Simulation summary

gaseous WBr2 by PBE0-D3(BJ) (remark: a ground state's spin is unsure) => d(W-Br), centre to ligand 2.399 angstrom, IAO net atomic charge on the central tungsten atom 0.70 e, Q_Bader of the central W 1.05 e
gaseous WBr6 by PBE0-D3(BJ) => d(W-Br), centre to ligand 2.445 angstrom, IAO net atomic charge on the central tungsten atom 1.11 e, Q_Bader of the central W 2.21 e
gaseous WBr4, name: tungsten tetrabromide by ωB97X-D3(BJ) => distance between the central W atom and a coordinating Br atom 2.379 angstrom, smallest bromine–tungsten–bromine angle 109 deg, widest angle at tungsten between two W–Br bonds 110 deg